Calculated properties

When an extra Pd atom in amorphous TiSi (relaxed from the largest voids, mean over sites) is calculated with r²SCAN (remark: a learned potential made the glass), the Bader charge of Pd (at rest) is -1.28 e, the Bader volume of Pd (at rest) is 18.9 Å³, the magnetic moment of Pd (at rest) is 0 μB and the distance from Pd to its nearest atom (at rest) is 2.32 Å.

We ran HSE06 + transition-state theory with a kT/h prefactor on a regular O atom near the interface of SiO2 on Si(110) (1.0 Å into the amorphous SiO2 from interface 2, total charge +1, reaction: H in a bond of the channel → H on the interface's O) (remark: one path at one site in one model; may include a change elsewhere in the stack; not checked against measurements) and found that its log10 of the zero-point-corrected forward rate per second (at 125 °C) is -5.8, its log10 of the zero-point-corrected forward rate per second (at 400 °C) is 2.1, its log10 of the zero-point-corrected reverse rate per second (at 125 °C) is -6.6 and its log10 of the zero-point-corrected reverse rate per second (at 400 °C) is 1.6.

When Re on the Al site in wurtzite AlN (net spin 4 μB at charge 0 and 5 μB at charge -1, in a metastable form at charge 0) is calculated with r²SCAN (remark: such values missed their lab check), the relaxation energy (charge 0, from the geometry of charge -1) is 0.91 eV, the Huang Rhys factor (charge 0, from the geometry of charge -1) is 36, the effective phonon energy (charge 0, along the 0/-1 configuration coordinate) is 21 meV, the relaxation energy (charge -1, from the geometry of charge 0) is 0.90 eV, the Huang Rhys factor (charge -1, from the geometry of charge 0) is 34 and the effective phonon energy (charge -1, along the 0/-1 configuration coordinate) is 22 meV.

We ran r²SCAN on the Ru(0001)/Ti(0001) coincidence interface with a solute P atom (substituting on the most compressed Ru site, one solute atom per 1.01 nm², matched at 16:13 surface cells, rotated by 13.9°, Ti strained by 2.2% and 2.2%) (remark: not checked against measurements; an idealized interface, with no sites tried inside the Ti; a lower structure may exist) and found that its segregation energy from a substitutional site in bulk Ru (negative if bound) is -0.47 eV.

When carbon on the oxygen site with added hydrogen near the interface of a-HfO2 on a-In3GaZn2O8 (0.5 Å into the amorphous In3GaZn2O8 from interface 1) is calculated with HSE06 (remark: one site in one model; this method missed its lab check), the isotropic C-13 hyperfine coupling of the atom with the most spin (charge state +2) is 53.3 MHz.

When Se on the Sb site in Al2 As1 Sb1 in P-4m2, tetragonal (an ordered alloy) is calculated with DD-RSH-CAM (remark: this method missed its lab check), the highest stable charge is 1 e and the lowest stable charge is 0.00 e.

We ran harmonic transition-state theory on RPBE//rev-vdW-DF2 on the reaction Ni(C2H5)Cl* → NiCl* + C2H5* on Al-terminated NiAl(100) and found that its log10 of the forward rate constant in s⁻¹ (200 °C) is 8.6, its log10 of the forward rate constant in s⁻¹ (300 °C) is 9.4, its log10 of the forward rate constant in s⁻¹ (400 °C) is 10.0 and its log10 of the backward rate constant in s⁻¹ (300 °C, per site at unit coverages) is 5.8.

When an ordered monolayer of the phosphonic acid C12H27O3P (R-PO(OH)2 → RPO3H* + ½ H2, R = dodecyl) on bare WC(0001), ending in W (3.42 molecules per nm², 1 per cell) is calculated with BEEF-vdW on rev-vdW-DF2 geometries (remark: this kind of calculation missed its lab check; such changes were mostly too negative), the change in work function on coating is -2.43 eV.